DFT results

With rev-vdW-DF2, we obtain for Cu(cyclo[CCHCHCHCH]) adsorbed on Al/Cu-terminated θ-CuAl2(101) a nearest-neighbour Cu_ads–Al_surf distance of 2.47 Å, a shortest Cu_ads–Cu_surf distance of 2.61 Å, a nearest-neighbour C_ads–Cu_surf distance of 2.02 Å, a nearest-neighbour C_ads–Al_surf distance of 2.05 Å, a largest C-C bond length inside the adsorbate of 1.49 Å and a d_Cu–C of the adsorbed species of 2.13 Å.
Calculations on Cu(CF3C(O)CC(CF3)O)(vtms) adsorbed on Al/Cu-terminated η2-CuAl(001) (axes b < c < a) (vtms: vinyltrimethylsilane, SiC5H12) with rev-vdW-DF2 yield a nearest-neighbour Cu_ads–Al_surf distance of 2.46 Å, a shortest Cu_ads–Cu_surf distance of 2.50 Å, a nearest-neighbour C_ads–Al_surf distance of 2.06 Å, a nearest-neighbour O_ads–Al_surf distance of 1.79 Å, a longest Cu–C bond in the adsorbed species of 2.36 Å and a largest C-C bond length inside the adsorbate of 1.56 Å.